Task: estimate the DFT (r2SCAN) result for Mg4BeSi10O25 in Cc.
Answer: V/N 13.4 Å3/atom

Q: What does r²SCAN+rVV10 give for Na2Hg3PbBi4 in P4/mmm?
A: The E_f is -0.10 eV/atom.

Task: estimate the hybrid DFT (HSE06) result for SnSe in P2₁3, No. 198.
Answer: computed band gap 0.48 eV
When SnSe (α, Pnma) is measured, the band gap is 0.86 eV.

Task: estimate the r²SCAN, of the electrons alone, at long wavelengths result for TaO2(ClO2) in Cc.
Answer: optical anisotropy Δn 0.515 and RI 2.018

Task: estimate the r²SCAN, from the optical spectrum result for SrYS₂ in P6₃/mmc, No. 194.
Answer: intraband plasma energy ħω_p 2.57 eV

Q: What does DFT-PBE give for MgSbAsO₆ in P312, No. 149?
A: The magnetization M is 0.00 μB/atom.

Q: What does hybrid DFT (HSE06) give for Al₂CO in R3̄m, No. 166?
A: The computed band gap is 1.37 eV.

Task: estimate the DFT (r2SCAN) result for LuNbN₂ in P6₃/mmc, No. 194.
Answer: mass density 10.55 g cm⁻³, energy above the convex hull of competing phases -39 meV/atom and E_coh 6.83 eV/atom